{"compound": "InAl2NAs2", "system": "(11-20)-cut slab, approximately 8 Å thick, indexed in the unit cell of the ordered structure", "method": "PBEsol+D3(BJ)-ATM+SOC", "E_vac − E_CBM [eV]": 4.44}